Task: estimate the r2SCAN shifted to the HSE06 gap result for TlPaSiO5 (C2/c).
Answer: refractive index at 589 nm for light polarized at 6° to a 1.97, refractive index along the b axis at 589 nm 2.00 and refractive index at 589 nm for light polarized nearly perpendicular to the ab plane 2.02

Q: What does r2SCAN+rVV10 shifted to the HSE06 gap give for CsSnS3 (P-1, no. 2)?
A: The E_onset (direct absorption, α = 1/μm) is 2.93 eV, the calculated E_onset − Eg is 0.21 eV, the E_onset (direct absorption, α = 10/μm) is 3.53 eV, the direct contribution to the absorption coefficient at 589 nm is 0.00 per μm and the photovoltaic efficiency limit of a 0.5 μm film from direct optical transitions is 4.7 %.

Q: What does r²SCAN give for Ti3Al5 (Pmmm)?
A: The shortest Ti–Al distance is 2.72 Å and the distance between nearest aluminum atoms is 2.76 Å.

Task: estimate the r²SCAN result for Sc8P3Te4S (R-3m, no. 166).
Answer: R at λ = 450 nm 29 %, R at λ = 550 nm 31 %, R at λ = 633 nm 36 % and R at λ = 650 nm 37 %

Task: estimate the r²SCAN result for Sc3Fe2Zn (P4/mmm, no. 123).
Answer: unscreened Drude plasma energy 4.20 eV, minimum unscreened plasma energy over polarizations 3.47 eV, lowest plasmon energy 13.25 eV, negative of the ratio of the real to the imaginary part of the permittivity at 633 nm 0.11, solar absorptance of an opaque sample 45 % and visible transmittance T_vis at a film thickness of 10 nm 35 %

Task: estimate the r²SCAN result for Co14Al (P42/mnm, no. 136).
Answer: calculated VBM–CBM gap 0.0 eV

Task: estimate the r²SCAN result for KTi2H2F11 (P-1, no. 2).
Answer: formation energy per atom -3.1 eV per atom

Q: What does r²SCAN give for PdAg6Au (P-6m2, no. 187)?
A: The palladium 4d density of states at the Fermi energy per eV per palladium atom is 0.18, the silver 4d density of states at the Fermi energy per eV per silver atom is 0.037 and the gold 5d density of states at the Fermi energy per eV per gold atom is 0.047.

Task: estimate the r2SCAN+U result for Bi2FeTiO6 (P21/c, no. 14).
Answer: size of the spin moment per iron atom with spin-orbit interaction included 3.44 Bohr magnetons

Task: estimate the r²SCAN result for LiSr2TcN4 (P21/m).
Answer: shear modulus 44.9 GPa, tensile modulus 114 GPa, Poisson coefficient 0.27, ρ 4.74 g/cm3, B 81.0 GPa and universal anisotropy index A^U 0.48

Task: estimate the r2SCAN+U shifted to the HSE06 gap result for FeTaMoO6 (P42nm, no. 102).
Answer: refractive index extrapolated to infinite wavelength 2.49, optical dielectric constant 6.18, index of refraction n for 589 nm light 2.77, static electronic birefringence 0.089, Δn(589 nm) 0.149 and E_onset (direct absorption, α = 1/μm) 2.20 eV

Task: estimate the r2SCAN+rVV10 result for C17H16Br2N2O2Zn (P-1, no. 2).
Answer: cell volume per atom 10 A^3/atom